Simulation summary

Q: What does hybrid DFT (HSE06) give for interstitial H near the interface of SiO2 on relaxed Si0.25Ge0.75(001) (1.2 Å into the amorphous SiO2 from interface 2, bonded to 1 Ge at charge +1, bonded to 1 Si at charge -1) (remark: one site in one model; a metastable level; its rebonding leaves an atom further out short of a bond; this method missed its lab check)?
A: The ε(+1/0) − E_VBM, Si0.25Ge0.75 is 0.26 eV, the (+1/0) charge transition level below the CBM of Si0.25Ge0.75 is 0.57 eV, the E(+1/0) − E_V, with E_V of amorphous SiO2 is 4.64 eV and the (+1/0) charge transition level below the CBM of amorphous SiO2 is 2.83 eV.